First-principles data

Crystal & Case & Theory & Remark & Energy of the transition state with respect to the separated reactants [eV] & ΔE‡ (from the adsorbed state) [eV] & Transition-state energy difference between the inhibited and uninhibited surfaces (inhibited − uninhibited, each at its best site) [eV] \\
\hline
amorphous SiO2 with 4.1 OH per nm² & reaction O-H* + HfI4 → O-HfI3* + HI at a full inhibitor layer of bis(dimethylamino)dimethylsilane (bound by SiMe2(NMe2)2 + H* → SiC4H12N* + C2H7N; 2.1 per nm²), less one molecule per cell,, 1.45 nm² cell & optB88-vdW//r2SCAN+rVV10 & not checked against measurements; an unconfirmed saddle; one patch of a glass that a learned potential made; the reference layer relaxed to a lower form; the slab has a lower form & -0.36 & 0.44 & 0.51 \\